Within r2SCAN, La2Ir4AlSn3 (space group P-4m2) is found to have a formation enthalpy of -0.72 eV/atom.
Within r2SCAN, Rh6Ga5 (space group Immm) is found to have a reflectivity at 450 nm of 45 %, a reflectivity at 550 nm of 47 %, a reflectivity at 633 nm of 51 % and a reflectivity at 650 nm of 51 %.
Li8SbS6 (space group R-3, No. 148) was studied in r2SCAN, where its ab-plane effective electron mass equals 3.2 m_0 and its conduction-band effective mass along c equals 2.0 m_0.
Within r2SCAN+rVV10, Np3Li2KS8 (space group R3m, No. 160) is found to have an E above hull of 125 meV atom⁻¹, a cohesive energy of 4.69 eV/atom, a density of 4.88 g cm⁻³ and a ΔH_f (incl. SOC) of -1.585 eV/atom.
Within r2SCAN, RuSnAcO6 (space group P-31c, No. 163) is found to have an energy offset ΔE to the next same-spin valence band of 0.00 eV.
Within r2SCAN+U, NiYF5 (space group C2/c, No. 15) is found to have an electric field gradient (EFG) V_zz at yttrium nuclei of -7.57 ×10²¹ V/m², a quadrupole asymmetry parameter for yttrium of 0.21, an electric field gradient (EFG) V_zz at nickel nuclei of -4.03 ×10²¹ V/m², a quadrupole asymmetry parameter for nickel of 0.78, an unsigned quadrupole coupling constant (QCC) of Ni of 15.8 MHz and a highest zero-field quadrupole resonance frequency of the Ni nuclei of 8.67 MHz.
Within r2SCAN, In2Co3Ta (space group P4/mmm, No. 123) is found to have a bulk resistivity times mean free path along the axis where the product is largest of 112 ×10⁻¹⁶ Ω m².
VNbLi2S4 (space group P-6m2, No. 187) was studied in r2SCAN, where its energy offset ΔE to the next same-spin valence band equals 0.20 eV.